Simulation summary

- ZrCrN2 [P4/mmm, no. 123], biaxially strained by +0.75% in the (001) plane: DFT (PBEsol) perpendicular strain ε⊥ along the (001) normal -0.240 %
- FeCu3 [P4/mmm], +1.2% biaxial strain in the (001) plane: DFT (PBEsol) perpendicular strain ε⊥ along the (001) normal -1.649 %
- In3PSb2 [I-4m2, no. 119], biaxially strained by +1% in the (001) plane: DFT (PBE) perpendicular strain ε⊥ along the (001) normal -1.042 %
- zinc(II) selenide, biaxially strained by -0.5% in the (001) plane: DFT (PBE) (remark: doubtful) perpendicular strain ε⊥ along the (001) normal 0.573 %
- D022 niobium trialuminide, biaxially strained by +1.5% in the (001) plane: DFT (PBEsol) perpendicular strain ε⊥ along the (001) normal -0.539 %
- emplectite CuBiS2, biaxially strained by +1.2% in the (001) plane: DFT (PBE) (remark: doubtful) perpendicular strain ε⊥ along the (001) normal -1.162 %
- MoFe2Al [I4/mmm, no. 139], biaxially strained by -4.5% in the (001) plane: DFT (PBE) perpendicular strain ε⊥ along the (001) normal 7.168 %
- HfZrGe2O8 [I-4, no. 82], biaxially strained by -2.25% in the (001) plane: DFT (PBE) perpendicular strain ε⊥ along the (001) normal 2.076 %
- Be12Co [I4/mmm], -0.5% biaxial strain in the (001) plane: DFT (PBEsol) perpendicular strain ε⊥ along the (001) normal 0.090 %
- CaPbTe2 [P4/mmm, no. 123], biaxially strained by +2.4% in the (001) plane: DFT (PBE) perpendicular strain ε⊥ along the (001) normal -0.544 %
- GaAlWO6 [P-42_1m, no. 113], biaxially strained by -1% in the (001) plane: DFT (PBE) perpendicular strain ε⊥ along the (001) normal 0.628 %
- GdVO4 [I41/amd], -2% biaxial strain in the (001) plane: DFT (PBE) perpendicular strain ε⊥ along the (001) normal 1.240 %